Within GGA-PBEsol, Se substituting for P (site 1 of 3) in Al2PSb [Cm] (16.7% Se) is found to have a calculated largest gap near E$_{F}$ of 0.680 eV and a calculated gap between the highest occupied and lowest unoccupied levels of 0.000 eV. Within r²SCAN, a selenium atom occupying an antimony lattice site (SeSb) in As3 Sb1 Si2 Zn2 [C2, no. 5] (substituted fraction x = 1/4) is found to have a calculated largest gap near E$_{F}$ of 0.814 eV and a calculated gap between the highest occupied and lowest unoccupied levels of 0.000 eV.